Q: What does r²SCAN+rVV10 on r²SCAN geometries give for Na interstitial in a-SiBCN with 8% H (charge state q = +1, electron chemical potential at midgap, average over the cells' most stable sites) (remark: not checked against measurements; the glass is a bond-switching model; the guest binds to a flaw of the glass in some cells; the glass settled further in some cells)?
A: The formation energy in the Na-rich limit (bulk Na reference) is -1.38 eV and the solution energy relative to a free Na atom is -2.51 eV.

Q: What does r²SCAN give for Al replacing Ti (Al_Ti) in dititanium nitride (Ti2N) in P42/mnm, tetragonal (element-rich limits at μ_i = μ_i(pure element) or where a vacancy formation energy reaches zero, other compounds neglected) (remark: not checked against measurements)?
A: The defect formation energy of dissolved Al, Ti-rich chemical potentials, bulk Al reference is 1.95 eV and the defect formation energy of dissolved Al, N-rich chemical potentials, bulk Al reference is -0.25 eV.

Q: What does PBEsol on r²SCAN geometries give for an Ni-atom interstitial in amorphous SiCN:H film material with hydrogen concentration of 39 at.% (charge state q = +3, electron chemical potential at midgap, average over the cells' most stable sites) (remark: not checked against measurements; the glass is a bond-switching model; charge or spin leaves the guest in some cells; the glass settled further in some cells; this method may prefer other sites)?
A: The formation energy in the Ni-rich limit (bulk Ni reference) is 6.99 eV and the solution energy relative to a free Ni atom is 1.53 eV.

Task: estimate the r²SCAN on r²SCAN+rVV10 geometries result for one CH4 molecule in amorphous SiO2 of low density (at one cell's lowest site, centred 3.5 Å from the nearest atom of the undisturbed glass, closest contact H to O 2.76 Å) (remark: not checked against measurements; the glass is a bond-switching model).
Answer: solution energy E_sol (gas-phase reference, negative = bound) -0.10 eV

Task: estimate the r²SCAN result for interstitial Cl (Cl_i) in trinickel aluminide (Ni3Al) in Pm-3m, cubic (energetically preferred site, Cl with 6 neighboring Ni, referenced to Cl2 gas) (remark: not checked against measurements; run without spin, though r2SCAN would give the crystal moments; the small cell strains the interstitial, raising its energy).
Answer: solution energy E_sol excluding zero-point energy 4.11 eV and solution energy E_sol including zero-point energy 4.17 eV

Q: What does optB86b-vdW on r²SCAN geometries give for Cu replacing C (Cu_C) in tungsten carbide (WC) in P-6m2, hexagonal (element-rich limits at μ_i = μ_i(pure element) or where a vacancy formation energy reaches zero, other compounds neglected) (remark: not checked against measurements)?
A: The defect formation energy of dissolved Cu, W-rich chemical potentials, bulk Cu reference is 5.84 eV and the defect formation energy of dissolved Cu, C-rich chemical potentials, bulk Cu reference is 6.33 eV.

Task: estimate the DD-PBE0 on r²SCAN geometries result for an extra Al atom in amorphous CaMgSi2O6 (charge +2, Fermi level at mid-gap, mean over cells' lowest sites) (remark: not checked against measurements; a learned potential made the glass; charge or spin leaves the guest in some cells).
Answer: solution energy relative to a free Al atom -5.15 eV

Q: What does r²SCAN give for interstitial Au in CoSi2 in Fm-3m (remark: not checked against measurements; a lower, disordered structure isn't counted; it pushes an atom of Co off its site)?
A: The Au defect formation energy (reference: elemental bulk Au) is 1.47 eV.

Q: What does r²SCAN+rVV10 on r²SCAN geometries give for a single La impurity in hydrogenated a-SiC with 42% H (charge state q = +2, electron chemical potential at midgap, average over the cells' most stable sites) (remark: not checked against measurements; the glass is a bond-switching model; charge or spin leaves the guest in some cells)?
A: The formation energy in the La-rich limit (bulk La reference) is 1.61 eV and the solution energy relative to a free La atom is -2.60 eV.

Task: estimate the optB86b-vdW on r²SCAN geometries result for Ni replacing Ti (Ni_Ti) in TiAlN2 in I41/amd, tetragonal (ordered phase of the alloy) (remark: not checked against measurements).
Answer: defect formation energy of dissolved Ni, chemical potentials fixed by bulk Ni and bulk Ti 4.23 eV

Q: What does PBEsol on r²SCAN geometries give for Co on Si's site in TaSi2 in P6222 (rich limits set by the pure elements or spontaneous vacancies, ignoring other compounds) (remark: not checked against measurements)?
A: The defect formation energy of dissolved Co, Ta-rich chemical potentials, bulk Co reference is 0.18 eV and the defect formation energy of dissolved Co, Si-rich chemical potentials, bulk Co reference is 1.05 eV.

Q: What does optB86b-vdW on r²SCAN geometries give for Zn replacing Al (Zn_Al) in scandium trialuminide (Al3Sc) in Pm-3m, cubic (remark: not checked against measurements)?
A: The defect formation energy of dissolved Zn, chemical potentials fixed by bulk Zn and bulk Al is 0.03 eV.

Task: estimate the PBEsol on r²SCAN geometries result for an extra Pt atom in amorphous Ta4N5 (relaxed from the largest voids, mean over sites) (remark: not checked against measurements; a learned potential made the glass).
Answer: formation energy in the Pt-rich limit (bulk Pt reference) 0.11 eV

Task: estimate the r²SCAN result for the bound Ar–vacancy pair, with the vacancy on the Al site, in copper dialuminide (CuAl2) in I4/mcm, tetragonal (Ar next to 11 Al and 4 Cu, including the vacancy's formation, Ar taken from Ar gas, removed Al referred to the pure element) (remark: not checked against measurements).
Answer: solution energy E_sol excluding zero-point energy 5.00 eV and solution energy E_sol including zero-point energy 5.04 eV

Q: What does r²SCAN give for an K atom dissolved interstitially in amorphous Al2SiO5 (charge state q = +1, electron chemical potential at midgap, average over the cells' most stable sites) (remark: not checked against measurements; a learned potential made the glass)?
A: The formation energy in the K-rich limit (bulk K reference) is -2.41 eV and the solution energy relative to a free K atom is -3.25 eV.

Task: estimate the r²SCAN+rVV10 on r²SCAN geometries result for an extra Al atom in amorphous AlN (charge 0, mean over cells' lowest sites) (remark: not checked against measurements; a learned potential made the glass; charge or spin leaves the guest in some cells; an electronic state is unsure).
Answer: formation energy in the Al-rich limit (bulk Al reference) 0.87 eV and solution energy relative to a free Al atom -2.87 eV

Q: What does r²SCAN+rVV10 on r²SCAN geometries give for an extra Mo atom in amorphous SiO2 with one OH group per six Si (q = 0, average of the lowest-energy sites of the cells) (remark: not checked against measurements; the glass is a bond-switching model)?
A: The formation energy in the Mo-rich limit (bulk Mo reference) is 2.65 eV and the solution energy relative to a free Mo atom is -3.34 eV.

Task: estimate the r²SCAN+rVV10 result for one He atom in vitreous Si3N4 (guest in the most stable position of one cell, its centre 2.45 Å from the nearest atom of the empty glass, nearest guest–host pair He–N at 2.49 Å) (remark: not checked against measurements; a learned potential made the glass).
Answer: solution energy E_sol (gas-phase reference, negative = bound) 0.18 eV and zero-point energy correction to the solution energy 0.05 eV

Task: estimate the optB86b-vdW on r²SCAN geometries result for Ti replacing Al (Ti_Al) in ruthenium aluminide (RuAl) in Pm-3m, cubic (element-rich limits at μ_i = μ_i(pure element) or where a vacancy formation energy reaches zero, other compounds neglected) (remark: not checked against measurements).
Answer: defect formation energy of dissolved Ti, Ru-rich chemical potentials, bulk Ti reference -1.88 eV and defect formation energy of dissolved Ti, Al-rich chemical potentials, bulk Ti reference -0.62 eV

Task: estimate the RPBE on r²SCAN geometries result for Li on Cu's site in Cu in Fm-3m (remark: not checked against measurements).
Answer: Li defect formation energy (reference: elemental bulk Li) -0.18 eV

Q: What does PBEsol on r²SCAN geometries give for Sn on Ni's site in NiSi in Pnma (remark: not checked against measurements)?
A: The defect formation energy of dissolved Sn, chemical potentials fixed by bulk Sn and bulk Ni is 4.37 eV.

Q: What does PBE0-D3(BJ) on r²SCAN+rVV10 geometries give for one HCl molecule in phosphosilicate glass with one P to eight Si (modelled as Si32P4O74) (at one cell's lowest site, centred 3.22 Å from the nearest atom of the undisturbed glass, closest contact H to O 1.96 Å) (remark: not checked against measurements; the glass is a bond-switching model; for the intact gas, which may also react with the glass)?
A: The solution energy E_sol (gas-phase reference, negative = bound) is -0.45 eV.

Task: estimate the rev-vdW-DF2 on r²SCAN+rVV10 geometries result for one NH3 molecule in vitreous Si4O5N2 (guest in the most stable position of one cell, its centre 2.41 Å from the nearest atom of the empty glass, nearest guest–host pair H–O at 1.53 Å) (remark: not checked against measurements; a learned potential made the glass; bonds of the glass change).
Answer: solution energy E_sol (gas-phase reference, negative = bound) -1.11 eV

Q: What does r²SCAN give for a single Zn interstitial in low-density amorphous SiO2 (charge state q = +2, electron chemical potential at midgap, average over the cells' most stable sites) (remark: not checked against measurements; the glass is a bond-switching model)?
A: The formation energy in the Zn-rich limit (bulk Zn reference) is 3.26 eV and the solution energy relative to a free Zn atom is 1.79 eV.